Calculated properties

## monoclinic Ba₂SiS₄ (barium orthothiosilicate) (P2₁/m), neutral S antisite on the Si site (S_Si), 28-atom cell, μ_i = μ_i(pure element)
HSE06 hybrid DFT results
remark: doubtful: it includes the strain energy of another functional's geometry
E_form: 4.72 eV

## monoclinic Sr₂FeNbO₆ (strontium iron niobate) (P2₁/c), (010) slab, t_film = 8.3 Å
r2SCAN meta-GGA results
remark: not the ground state
ionization potential: 5.24 eV

## tetragonal GaAgMg₂Se₄ (I4̄2m)
DD-PBE0 results
calculated energy band gap: 2.64 eV

## SnGe6Se3S2Te2 (Imm2)
PET-OMat-S (machine-learned potential) results
mean atomic volume: 25.1 Å³/atom

## Ba2TaNbO6 (Fm-3m)
DFT (PBEsol) results
mean atomic volume: 13.6 Å³/atom

## trigonal CdCrO₆I (P312), neutral interstitial Cr (Crᵢ), 27-atom cell, μ_i = μ_i(pure element)
AM05 results
remark: not the ground state; doubtful: it includes the strain energy of another functional's geometry
E_form: -2.33 eV

## rhombohedral AmSb (americium antimonide) (#166), zirconium-on-americium substitution, substituted fraction x = 1/14
r2SCAN meta-GGA results
remark: doubtful: it includes the strain energy of another functional's geometry
energy of substitution: 0.15 eV

## trigonal Pt₂SnTiS₈ (P3m1), substitutional P impurity at the S site (P_S) (site 5 of 8), substituted fraction x = 1/32
rVV10 results
remark: doubtful
net spin magnetic moment per cell: 0.115 μB
maximum spin magnetic moment on a single atom: 0.020 μB

## tetragonal Al₅In (P4/mmm), neutral In antisite on the Al site (In_Al) (site 3 of 3), 54-site supercell
r²SCAN+D3(BJ)-ATM results
remark: doubtful
density of states within about 0.4 eV of the Fermi energy: 0.365 states/eV per atom

## Mo2S2SeTe (Cm), sheet, 1 layer
DFT-LDA results
remark: doubtful
ionization potential: 5.75 eV

## orthorhombic Hg₃BeTe₄ (Amm2)
r2SCAN meta-GGA results
lattice parameter along the a axis: 4.471 Å
cell length b: 8.972 Å
lattice constant c: 12.75 Å

## tetragonal PdPtRhCr (P4mm), substitutional vanadium impurity at the Cr site, substituted fraction x = 1/8
DFT (PBEsol) results
density of states within about 0.4 eV of the Fermi energy: 0.963 states/eV per atom
spin polarization near the Fermi level: 0.80 %
net spin magnetic moment per cell: 1.64 μB
maximum spin magnetic moment on a single atom: 1.645 μB

## tetragonal Ru₃MoV₂ (P4/mmm), neutral Mo vacancy (Vac_Mo), 24-atom cell, μ_i = μ_i(pure element)
r²SCAN+SOC results
E_form: 2.08 eV

## LaVO₃ (lanthanum vanadium trioxide), (100) film, slab thickness of about 8 Å
HSE06 hybrid DFT results
remark: not the ground state
ionization potential: 4.39 eV

## Ni3In (P63/mmc), Cr substituting for In, 1 in 6
DFT (PBEsol) results
density of states within about 0.4 eV of the Fermi energy: 1.230 states/eV per atom
net spin magnetic moment per cell: 0.032 μB
maximum spin magnetic moment on a single atom: 0.797 μB

## monoclinic Al₆Ag₆Ca (C2/m)
optB88-vdW results
density of states within about 0.4 eV of the Fermi energy: 0.300 states/eV per atom